When Al1 Na1 Te2 (P3̄m1) is calculated with PET-OMat-S (machine-learned potential), the elastic constant C44 is 17.27 GPa, the Poisson's ratio (Hill average) is 0.276, the longitudinal speed of sound in a polycrystal is 3.852 km/s, the transverse speed of sound in a polycrystal is 2.143 km/s and the elastic Debye temperature is 235.0 K.
We ran SevenNet-l3i5 (machine-learned potential) on Ir1 Rh1 Ta1 Zn1 (I4̄m2) and found that its elastic constant C44 is 87.94 GPa, its Poisson's ratio (Hill average) is 0.374, its longitudinal speed of sound in a polycrystal is 4.589 km/s, its transverse speed of sound in a polycrystal is 2.058 km/s and its elastic Debye temperature is 279.5 K.
We ran PET-OMAD-S (machine-learned potential) on Al1 Ga1 N4 Sc2 (P3m1) and found that its elastic constant C44 is 58.51 GPa, its Poisson's ratio (Hill average) is 0.332, its longitudinal speed of sound in a polycrystal is 7.708 km/s, its transverse speed of sound in a polycrystal is 3.869 km/s and its elastic Debye temperature is 556.8 K.
When TiSi3C4 (R3m) is calculated with PET-MAD-S 1.6 (machine-learned potential), the elastic constant C44 is 86.05 GPa and the Poisson's ratio (Hill average) is 0.233.
We ran GGA-PBEsol on Be1 Cd3 S3 Te1 (P3m1) and found that its elastic constant C44 is 11.74 GPa and its Poisson's ratio (Hill average) is 0.437.
We ran SG4 on Cu1 Li1 S1 (P6̄m2) and found that its elastic constant C44 is 2.77 GPa and its Poisson's ratio (Hill average) is 0.406.
We ran PET-OMat-S (machine-learned potential) on Al5 As1 P3 Sb1 (R3m) and found that its elastic constant C44 is 33.90 GPa, its Poisson's ratio (Hill average) is 0.269, its Vickers hardness (empirical estimate) is 5.682 GPa, its longitudinal speed of sound in a polycrystal is 6.239 km/s, its transverse speed of sound in a polycrystal is 3.506 km/s and its elastic Debye temperature is 408.2 K.
When Pd1 Rh3 Y4 (P4/mmm) is calculated with PET-OMat-S (machine-learned potential), the elastic constant C44 is 34.64 GPa, the Poisson's ratio (Hill average) is 0.341, the longitudinal speed of sound in a polycrystal is 4.366 km/s, the transverse speed of sound in a polycrystal is 2.146 km/s and the elastic Debye temperature is 261.8 K.
We ran PET-OMat-S (machine-learned potential) on Pd2AgSn2 (P-3m1) and found that its elastic constant C44 is 27.34 GPa, its Poisson's ratio (Hill average) is 0.381, its longitudinal speed of sound in a polycrystal is 3.691 km/s, its transverse speed of sound in a polycrystal is 1.620 km/s and its elastic Debye temperature is 199.4 K.
We ran GGA-PBEsol on ScFe4Au (F-43m) and found that its elastic constant C44 is 98.55 GPa, its largest spin moment on one atom is 2.153 μB, its Poisson's ratio (Hill average) is 0.273, its longitudinal speed of sound in a polycrystal is 5.362 km/s, its transverse speed of sound in a polycrystal is 2.998 km/s and its elastic Debye temperature is 420.4 K.
When Au1 Ni1 Te1 (F4̄3m) is calculated with vdW-DF3-opt1, the elastic constant C44 is 8.99 GPa, the Poisson's ratio (Hill average) is 0.452, the longitudinal speed of sound in a polycrystal is 3.413 km/s, the transverse speed of sound in a polycrystal is 1.014 km/s and the elastic Debye temperature is 129.0 K.
When Cu1 H6 Ir1 K2 (P3̄m1) is calculated with MACE-MPA-0+D3(BJ) (machine-learned potential), the elastic constant C44 is 5.45 GPa and the Poisson's ratio (Hill average) is 0.296.